Simulation summary

HSE06 gives Cd2Zn4SeTe5 (P3m1) a theoretical band gap of 1.22 eV.
r2SCAN+rVV10 predicts that Al5B2P2Sb5 (R3m) has a theoretical band gap of 0.00 eV.
HSE06 predicts that Ca2Pt2Cd (C2/m) has a theoretical band gap of 0.00 eV.
HSE06+D3(BJ) predicts that TaS2 (R-3m) (-2.4% (0001) biaxial strain, out-of-plane dimension fixed) has a theoretical band gap of 0.00 eV.